DFT results

DFT (PBEsol) gives polar orthorhombic (Pca21) Hf0.5Zr0.5O2 with Ge on 6.25% of the cation sites (clamped to the polar phase's (111) plane at 0% biaxial strain, in its own lowest orientation, one quasi-random Hf15Zr15Ge2O64 cell) (remark: not checked against measurements) a shortest edge of the pseudocubic cell of 5.006 Å, a middle edge of the pseudocubic cell of 5.038 Å and a longest edge of the pseudocubic cell of 5.274 Å.
B2GP-PLYP-D3(BJ)//ωB97X-D3(BJ) gives the gas-phase dissociation MoCl3(OEt) → MoCl3 + OEt (remark: not checked against measurements; a structure keeps a stray imaginary mode) a bond dissociation energy at 0 K of 3.48 eV.
LAK on r²SCAN geometries gives an O atom (bonded to 3 Ga; 2.89 Å from the defect) at interstitial H (charge -1; as H on metal; nearest metals Ga at 1.6 Å, Ga at 2.1 Å, Ga at 3.0 Å, Ga at 3.1 Å and Zn at 3.3 Å) in non-crystalline Ga-Zn oxide of metal composition Ga:Zn = 5:1 (remark: such values missed their lab check; a learned potential made the glass; usually not the lowest form at this charge; includes a lasting rearrangement of the glass) a quadrupole coupling C_Q of ¹⁷O of 4.65 MHz.
ωB97M-V/SMD//B3LYP-D4 gives the transition state in the aqueous oxidation of the Si-H bond of Si(GeH3)(SiH3)2-H (a cluster model of SiGe) by H2O2 (3 further explicit waters, etchant at 1 mol/L, one-step oxidation; at this point: Si-O forms, H-O forms, Si-H breaks, O-O breaks and 4 H transfers) (remark: probably too high, as this functional overestimates saddles with a long O-O bond) a Si-H Wiberg bond order (bond to the leaving group) of 0.54, an intrinsic atomic orbital charge on the central Si of 0.08 e, an intrinsic atomic orbital charge on the leaving H of 0.06 e and a Si-O Wiberg bond order (forming bond) of 0.14.
ωB97M-V//ωB97X-D3(BJ) gives the gas-phase ion-pair dissociation e⁻ + SnH<sub>2</sub>I → SnHI⁺ + H⁻ + e⁻ (remark: not checked against measurements) a thermochemical threshold energy at 0 K of 9.57 eV.
HSE06 on r²SCAN geometries predicts that the (110) antiphase boundary in GaAs [F-43m, #216] (after sliding sideways from the ideal structure, under 3% compressive strain along the plane's normal, counting the work against that constant stress) (remark: not checked against measurements) has a fault energy of 517 mJ/m².
HSE06 on r²SCAN+rVV10 geometries gives anatase TiO<sub>2</sub> with 6 Ti replaced by Sn in a supercell of 8 formula units (one quasi-random cell, stress-free, space group C2/m) (remark: not checked against measurements) a calculated band gap of 4.19 eV.
HSE06-D3(BJ)//r²SCAN+rVV10 gives the etch step (*O)3SiCl + H2O(g) → (*O)3Si(OH) + HCl(g) (H2O replacing Cl) on α-cristobalite SiO2(101) with 4.9 Cl per nm² (1.63 nm² cell) (remark: not checked against measurements) an adsorption energy before reaction (negative if bound) of -0.21 eV, a reaction energy (from the separated reactants to the separated products) of -0.11 eV, a reaction energy (from the separated reactants to the adsorbed products, before desorption) of -0.38 eV and a desorption energy of the gaseous product of 0.27 eV.
ωB97M-V//ωB97X-D3(BJ) predicts that gaseous Zr(SiH3)(OMe)2 (name: dimethoxo(silyl)zirconium) (remark: not checked against measurements) has an adiabatic ionization energy of 6.13 eV.
HSE06 ΔSCF on r²SCAN+rVV10 geometries gives a Cl atom (bonded to Al; accepting an H bond from O; one of 3 alike) of intact adsorbed AlCl3 on hydroxyl-covered MgO(111) bearing 13.1 bridge-bonded OH per nm² (coverage 1.09 per nm²) (remark: not checked against measurements) a core-level Cl 2p3/2 binding-energy shift (relative to Cl bonded to Al in gaseous AlCl3) of -6.01 eV.
r²SCAN+rVV10 predicts that vanadium and nitrogen co-doped monoclinic HfO<sub>2</sub> (P21/c) with cation-site and anion-site dopant fractions of 6.25% and 3.12% respectively (stress-free, one quasi-random Hf30V2O62N2 cell) has a density of 9.870 g/cm³ and an effective polar phonon frequency of 343 cm-1.
r²SCAN-D4/SMD//B3LYP-D4 with no outer waters predicts that the aqueous equilibrium [In(H2O)6]³⁺ + C2O4²⁻ ⇌ [In(C2O4)(H2O)4]⁺ + 2 H2O (ligand, in any protonation state: oxalate) (remark: the same calculation in ωB97M-V/SMD missed its lab check; the method's mean absolute error on like measurements is 8.8 log units) has a log10 of the binding constant at 25 °C of 20.5.